{"formula": "LiFe₂P₂", "sg": "#69", "xc": "r2SCAN meta-GGA", "calculated band gap [eV]": 0.0}
{"formula": "Ga₅P₂As₂Sb", "sg": "#5", "xc": "MACE-MPA-0+D3(BJ) (machine-learned potential)", "volume [Å³/atom]": 23}
{"formula": "(010)-oriented Mg₂Rh₃In surface", "sg": "#65", "case": "film thickness 13.2 Å", "xc": "BEEF-vdW", "work function [eV]": 4.5}
{"formula": "Zn6S5Se", "sg": "P31m", "xc": "GAM", "calculated smallest direct gap [eV]": 2.469}
{"formula": "(001)-oriented Pd₄P surface", "sg": "#88", "case": "film thickness 5.6 Å", "xc": "r2SCAN meta-GGA", "density of states within about 0.2 eV of the Fermi level [states/eV per atom]": 0.592}
{"formula": "L12 AuCu₃", "sg": "#221", "case": "Zn_Au center, substitution level 1/8", "xc": "r2SCAN meta-GGA", "lattice constant a [Å]": 3.725, "mean distance from the doped site to its 12 nearest neighbours [Å]": 2.590, "change in volume per atom [%]": -0.936}
{"formula": "Fe₄PtNi", "case": "(110) slab, ~8 Å thick, indexed on the ordered crystal's axes, outermost Fe replaced by Ru", "xc": "HSEsol", "calculated band gap [eV]": 0.0}
{"formula": "Pd₂Pt₇AuAg", "sg": "#8", "xc": "EAM (force field)", "bulk modulus [GPa]": 257}